perovskite GdO₃Ti, element: Ti | PBEsol+U+V | average linear-response Hubbard U 5.69 eV | metal–ligand Hubbard ⟨V⟩ (LR) 0.96 eV | d character of the VBM (PBEsol+U+V) 63 %
Th2S3-type O₃Ti₂, element: Ti | PBEsol+U+V | average linear-response Hubbard U 6.24 eV | metal–ligand Hubbard ⟨V⟩ (LR) 1.09 eV | d character of the VBM (PBEsol+U+V) 86 %
LiO₁₀V₄ (space group P1̄, no. 2), element: V | PBEsol+U+V | average linear-response Hubbard U 6.60 eV | metal–ligand Hubbard ⟨V⟩ (LR) 1.40 eV | d character of the VBM (PBEsol+U+V) 53 %
NiO₆SrTe (space group P312, no. 149), element: Ni | PBEsol+U+V | average linear-response Hubbard U 9.78 eV | metal–ligand Hubbard ⟨V⟩ (LR) 1.22 eV | d character of the VBM (PBEsol+U+V) 3 %
Ba₂NbO₆V (space group I4/mmm, no. 139), element: V | PBEsol+U+V | average linear-response Hubbard U 6.22 eV | metal–ligand Hubbard ⟨V⟩ (LR) 1.35 eV | d character of the VBM (PBEsol+U+V) 30 %
Mn2FeCr3O8 (space group R-3m), element: Cr | PBEsol+U+V | average linear-response Hubbard U 6.39 eV | metal–ligand Hubbard ⟨V⟩ (LR) 0.99 eV | d character of the VBM (PBEsol+U+V) 25 %
Cu₂O₅Sr₃ (space group Immm, no. 71), element: Cu | PBEsol+U+V | average linear-response Hubbard U 9.78 eV | metal–ligand Hubbard ⟨V⟩ (LR) 1.20 eV | d character of the VBM (PBEsol+U+V) 4 %
Cu₂HgO₄ (space group I4₁/a, no. 88), element: Cu | PBEsol+U+V | average linear-response Hubbard U 12.46 eV | metal–ligand Hubbard ⟨V⟩ (LR) 1.41 eV | d character of the VBM (PBEsol+U+V) 2 %
Mn3WO6 (space group R-3), element: W | PBEsol+U+V | average linear-response Hubbard U 3.81 eV | metal–ligand Hubbard ⟨V⟩ (LR) 0.93 eV | d character of the VBM (PBEsol+U+V) 25 %
Li₄Mn₃Ni₃O₁₆W₂ (space group Cm, no. 8), element: Mn | PBEsol+U+V | average linear-response Hubbard U 6.94 eV | metal–ligand Hubbard ⟨V⟩ (LR) 1.00 eV | d character of the VBM (PBEsol+U+V) 19 %
NaSr2IrO6 (space group P21/c), element: Ir | PBEsol+U+V | average linear-response Hubbard U 5.02 eV | metal–ligand Hubbard ⟨V⟩ (LR) 1.25 eV | d character of the VBM (PBEsol+U+V) 16 %